Compound  Symmetry  Functional  Real part of the relative permittivity at 633 nm  ε_2 at 633 nm
orthorhombic intermetallic Ca6Mg5Zn  Cmmm  DFT (r2SCAN)  -5.9  10
tetragonal intermetallic TiPd2Cu  P4/mmm  DFT (r2SCAN)  4.7  27